First-principles data

| Compound | Space group | Theory | Volume per atom [Å^3/atom] |
|---|---|---|---|
| FeNaO3 | R-3, rhombohedral | GGA-PBEsol | 11 |
| Al8YSc3 | P3m1, trigonal | r²SCAN+SOC | 19 |
| Sn2Ti3S5Se5 | P3m1, trigonal | rVV10 | 23 |
| Sn2Se | P63/mmc, hexagonal | GGA-PBEsol | 26 |